HSE06@PBE predicts that LaYNb2O8 in C2, no. 5 has a theoretical bandgap energy of 5.54 eV. DFT (LDA) gives rock salt MgO(110) surface (8.8 Å thick film) a theoretical bandgap energy of 2.13 eV. When bulk MgO (rock-salt, Fm-3m) is measured, the band gap is 7.8 eV (approximate). GW (G0W0 from PBE) predicts that GaSc3O6 in R3 has a theoretical bandgap energy of 6.50 eV. BLYP predicts that the (11-20) surface of TaNbN in P3m1 (7.8 Å film) has a theoretical bandgap energy of 0.00 eV. DFT-PBEsol gives the (010) surface of In3P2As in Imm2 (6.3 Å film) a theoretical bandgap energy of 0.37 eV. DFT (r2SCAN) gives cubic ZrO2 in Fm-3m a theoretical bandgap energy of 3.89 eV. Measurements on ZrO2 (Fm-3m) find a band gap of 5.7 eV (cubic). DFT (LDA) gives L12 Sc3In(111) surface (10.3 Å thick film) a theoretical bandgap energy of 0.00 eV. hybrid DFT (HSE06) gives a sheet of 1T-HfS2 in P-3m1 (2 layers) a theoretical bandgap energy of 1.96 eV. Experiment gives bulk HfS2 (P-3m1) a band gap of 1.96 eV (indirect). PBE0@PBE predicts that Ga4AlP5(100) surface in Imm2, no. 44 (5.8 Å thick film) has a theoretical bandgap energy of 1.80 eV. PBE0@PBE gives Ga4TeSe2S in P2/m, no. 10 a theoretical bandgap energy of 2.13 eV. DFT-PBEsol predicts that Ti3Co2NiGeSi2 in Pm has a theoretical bandgap energy of 0.00 eV. DFT-PBE predicts that TiW4(010) surface in Fmmm, no. 69 (9.0 Å thick film) has a theoretical bandgap energy of 0.00 eV.